## VW3S5Se3 (P3m1)
optB88-vdW results
electronic density of states near the Fermi level (within about 0.4 eV): 0.172 states/eV per atom
spin polarization ratio near the Fermi energy: -21.08 %
largest atomic spin magnetic moment: 0.891 μ_B

## Mn2OS (R-3m), alternating spin-up and spin-down (10-10) planes
LDA (VWN) results
electronic density of states near the Fermi level (within about 0.4 eV): 0.631 states/eV per atom
largest atomic spin magnetic moment: 3.757 μ_B

## LiZr4N4Cl4 (R-3m)
PBE+D3(BJ) results
remark: doubtful
electronic density of states near the Fermi level (within about 0.4 eV): 0.154 states/eV per atom

## NbTa6C7 (R-3m), at 3 GPa
RPBE results
electronic density of states near the Fermi level (within about 0.4 eV): 0.306 states/eV per atom

## CuInO (C2/c)
DFT (PBEsol) results
remark: doubtful: the average over energy may be far from the value at the Fermi level itself, and can even change the other way
electronic density of states near the Fermi level (within about 0.4 eV): 0.223 states/eV per atom

## NbW2RuO8 (Cmmm), +1.5% [001] uniaxial strain
LAK results
remark: doubtful
electronic density of states near the Fermi level (within about 0.4 eV): 0.322 states/eV per atom

## GaAl3Ta2Sc2Si4 (C2), -1% isotropic strain within the (001) plane
DFT (r2SCAN) results
electronic density of states near the Fermi level (within about 0.4 eV): 0.588 states/eV per atom

## FeSb3 (Im-3), [110], [001] shear strain component = +4.5%
DFT (PBEsol) results
remark: doubtful
electronic density of states near the Fermi level (within about 0.4 eV): 0.743 states/eV per atom
spin polarization ratio near the Fermi energy: -58.00 %

## SnW3SSe7 (P3m1), -1.6% isotropic strain within the (0001) plane
GFN1-xTB (tight binding) results
remark: doubtful: it relaxed to a cell whose proportions differ from the given one's by over 8%
electronic density of states near the Fermi level (within about 0.4 eV): 0.209 states/eV per atom
strain energy per atom: 4.458 meV per atom
average in-plane stress (σ_xx + σ_yy)/2 (tensile > 0): -0.705 GPa

## B4N3As (Amm2), on the lattice of B4N3P
rVV10 results
electronic density of states near the Fermi level (within about 0.4 eV): 0.064 states/eV per atom

## Pd6Si2Ge (P-6)
revTPSS results
electronic density of states near the Fermi level (within about 0.4 eV): 0.206 states/eV per atom

## MoW2Se9 (Cmmm)
LAK results
electronic density of states near the Fermi level (within about 0.4 eV): 0.724 states/eV per atom

## Pt4GeSi3 (Pmc21), -1% [010] uniaxial strain
DFT (PBE) results
remark: doubtful: the average over energy may be far from the value at the Fermi level itself, and can even change the other way
electronic density of states near the Fermi level (within about 0.4 eV): 0.261 states/eV per atom

## W3NbS8 (Pmm2), +1% equibiaxial strain in (010), other strain components zero
GFN1-xTB (tight binding) results
electronic density of states near the Fermi level (within about 0.4 eV): 0.316 states/eV per atom
strain energy per atom: 2.423 meV per atom
average in-plane stress (σ_xx + σ_yy)/2 (tensile > 0): 2.030 GPa

## CrPtO2 (C2/m), under uniaxial strain of +3.6% in the [001] direction, other dimensions fixed
DFT (LDA) results
electronic density of states near the Fermi level (within about 0.4 eV): 0.274 states/eV per atom
largest atomic spin magnetic moment: 2.383 μ_B

## NbTaTiC3 (P-3m1), ordering with P-3m1 symmetry, 0% of pairs unlike
DFT (PBE) results
electronic density of states near the Fermi level (within about 0.4 eV): 0.305 states/eV per atom

## Fe (I4/mmm)
DFT (r2SCAN) results
electronic density of states near the Fermi level (within about 0.4 eV): 1.105 states/eV per atom
largest atomic spin magnetic moment: 2.484 μ_B
measured: Fe (γ (fcc), Fm-3m): ordered moment 0.7 μB (for Fe, approximate, metastable γ-Fe at low temperature)

## Mn2PBr (P-6m2)
rev-vdW-DF2 results
electronic density of states near the Fermi level (within about 0.4 eV): 0.749 states/eV per atom
spin polarization ratio near the Fermi energy: -55.44 %
largest atomic spin magnetic moment: 4.033 μ_B

## Nb2TiN3 (P4/mmm), [110], [001] shear strain component = +3.38%
DFT (PBEsol) results
electronic density of states near the Fermi level (within about 0.4 eV): 0.465 states/eV per atom
strain energy per atom: 3.610 meV per atom
σ_shear: 3.548 GPa

## Rb2Cs2NCl (Pm)
PBE+D3(BJ) results
electronic density of states near the Fermi level (within about 0.4 eV): 0.248 states/eV per atom

## ZrTaTi6Si8 (Pmm2), at 4 GPa
DFT (r2SCAN) results
electronic density of states near the Fermi level (within about 0.4 eV): 0.531 states/eV per atom

## Sn2W2SeTe7 (Pm)
DFT (LDA) results
electronic density of states near the Fermi level (within about 0.4 eV): 0.543 states/eV per atom

## VGe2Sb (P3m1), at 6 GPa
DFT (LDA) results
electronic density of states near the Fermi level (within about 0.4 eV): 0.705 states/eV per atom

## WTaS2Se2 (P3m1)
DFT (r2SCAN) results
electronic density of states near the Fermi level (within about 0.4 eV): 0.318 states/eV per atom